Computed values

When Sc2FePt4Be2B (space group P4/mbm) is calculated with the learned potential PET-OMATPES, at its own relaxed structure and not DFT's, the MLIP-relaxed volume is 12.99 Å3/atom, the MLIP formation energy (MLIP-relaxed structures) is -0.649 eV atom⁻¹ and the energy relative to competing phases from a machine-learning potential at its own optimized geometries is 292 meV/atom.

When tetragonal UMn2N (space group P4/nmm) is calculated with the learned potential PET-OMATPES, at its own relaxed structure and not DFT's, the MLIP-relaxed volume is 15.41 Å3/atom, the MLIP formation energy (MLIP-relaxed structures) is -0.690 eV atom⁻¹ and the energy relative to competing phases from a machine-learning potential at its own optimized geometries is 81 meV/atom.

We ran the learned potential PET-MAD, at its own relaxed structure and not DFT's on Li2CdO2 (space group I4/mmm) and found that its MLIP-relaxed volume is 13.84 Å3/atom, its MLIP formation energy (MLIP-relaxed structures) is -1.573 eV atom⁻¹ and its energy relative to competing phases from a machine-learning potential at its own optimized geometries is 135 meV/atom.

We ran the learned potential PET-OMATPES, at its own relaxed structure and not DFT's on tetragonal CrThN2H (space group P42/mnm) and found that its MLIP-relaxed volume is 11.45 Å3/atom, its MLIP formation energy (MLIP-relaxed structures) is -1.126 eV atom⁻¹ and its energy relative to competing phases from a machine-learning potential at its own optimized geometries is 80 meV/atom.

We ran the learned potential PET-OMATPES, at its own relaxed structure and not DFT's on tetragonal Np4Se5S4 (space group P-42m) and found that its MLIP-relaxed volume is 23.95 Å3/atom, its MLIP formation energy (MLIP-relaxed structures) is -1.530 eV atom⁻¹ and its energy relative to competing phases from a machine-learning potential at its own optimized geometries is 122 meV/atom.

We ran the learned potential PET-MAD, at its own relaxed structure and not DFT's on monoclinic Ta4NbWTe4 (space group C2/m) and found that its MLIP-relaxed volume is 23.11 Å3/atom, its MLIP formation energy (MLIP-relaxed structures) is -0.286 eV atom⁻¹ and its energy relative to competing phases from a machine-learning potential at its own optimized geometries is 54 meV/atom.

When trigonal KFeUO5 (space group P321) is calculated with the learned potential PET-OMATPES, at its own relaxed structure and not DFT's, the MLIP-relaxed volume is 16.10 Å3/atom, the MLIP formation energy (MLIP-relaxed structures) is -2.517 eV atom⁻¹ and the energy relative to competing phases from a machine-learning potential at its own optimized geometries is 96 meV/atom.

We ran the learned potential PET-MAD, at its own relaxed structure and not DFT's on orthorhombic Sr3Zr2O9 (space group Cmc21) and found that its MLIP-relaxed volume is 13.49 Å3/atom, its MLIP formation energy (MLIP-relaxed structures) is -2.982 eV atom⁻¹ and its energy relative to competing phases from a machine-learning potential at its own optimized geometries is 52 meV/atom.